{"compound": "BeCaF4", "space_group": "No. 88", "method": "r2SCAN meta-GGA", "electron effective mass in the ab plane [m0]": 0.56, "electron effective mass along c [m0]": 0.61}
{"compound": "C2H3ON5", "space_group": "No. 11", "method": "r2SCAN+rVV10", "m_e* (4° from [100]) [m0]": 2.3, "m_e* at 4° from the ab-plane normal [m0]": 5.7, "electron effective mass along the b axis [m0]": 9.1}